With DFT (PBEsol), we obtain for SnTiBa2O6 (P4/mmm, no. 123) (-0.8% biaxial strain in the (100) plane) a calculated smallest direct gap of 2.030 eV. With DFT-LDA, we obtain for Ge2SSe (Pmn2_1, no. 31) (remark: doubtful: it relaxed to a cell whose proportions differ from the given one's by over 8%; without LO-TO splitting) a top optical phonon of 283 cm-1.